Calculated properties

Calculations on a wurtzite HgS(10-10) slab (space group P63mc) (7.2 Å thin film) with PET-OMat-S (machine-learned potential) yield a surface energy of 0.13 J/m².
Calculations on the (10-10) surface of TiNb2CN2 (space group P-3m1) (8.1 Å film) with MACE-MPA-0 (machine-learned potential) yield a surface energy of 2.21 J/m².